adsorbed Al monomer on Cu(100) stretched biaxially by 1.5% by r2SCAN+rVV10 -> nearest Cu neighbor distance in the transition-state geometry of the most favorable hop 2.34 Å, Δz from the clean surface's topmost atom, at the saddle point of the hop with the lowest activation energy 1.89 Å, q_Bader(TS), lowest-barrier hop 0.79 e, magnitude of the adatom's Hirshfeld spin moment at the transition state of the lowest-barrier hop 0.00 μB
Cu(CH3CH(CH3)NC(CH2)NCH(CH3)CH3) adsorbed on Al/Cu-terminated η2-CuAl(001) (axes b < c < a) by rev-vdW-DF2 (remark: this method missed its lab check) -> formation energy taking Cu(s), CH4(g), NH3(g) and H2(g) as the reference states 5.64 eV